DFT results

amorphous SiO2 with 4.1 OH per nm², reaction O-H* + Ta(NMe2)5 → O-Ta(NMe2)4* + HNMe2 (Ta(NMe2)5 = pentakis(dimethylamido)tantalum) at a full inhibitor layer of acetic acid (bound by AcOH + OH* → C2H3O2* + H2O; 3.4 per nm²), 1.45 nm² cell by HSE06-D3(BJ)//r2SCAN+rVV10 (remark: not checked against measurements; one patch of a glass that a learned potential made; the slab has a lower form) -> apparent barrier (transition state vs. separated reactants) 0.94 eV, activation energy from the adsorbed state 1.64 eV, shift of the transition-state energy by the inhibitor, inhibited less uninhibited surface, each at its best site 2.19 eV, reaction energy to the fully separated products, referenced to the separated reactants -0.03 eV